DFT results

At the GGA-PBEsol level, the (10-10) surface of rhombohedral BaBiO3 in R-3 (5.3 Å film) shows a vacuum work function of 4.82 eV.
According to LDA, the BaIrIn₂ (110) surface in Cmcm, #63 (12.3 Å film) has a vacuum work function of 3.79 eV.
According to GGA-PBEsol, the Cu₂In (001) surface in Cmcm, #63 (10.7 Å film) has a vacuum work function of 4.56 eV.
According to HSE, a neutral iodine monovacancy in a sheet of CoTeI (36-atom cell) (remark: doubtful) has a vacuum work function of 5.07 eV.
According to r²SCAN, the BaIrPdO₆ (11-20) surface in P312, #149 (7.8 Å film) has a vacuum work function of 5.88 eV.
At the r2SCAN+SOC level, the Sc₃Pt₂Ga₃ (10-10) surface in P-62m, #189 (6.1 Å film) shows a vacuum work function of 3.52 eV.
According to HSE, the Ta₃Ge₂ (100) surface in P4/mbm, #127 (3.4 Å film) has a vacuum work function of 4.35 eV.
At the HSE level, the (11-20) surface of Sc4Pt3Ga in R-3m (9.3 Å film) shows a vacuum work function of 3.67 eV.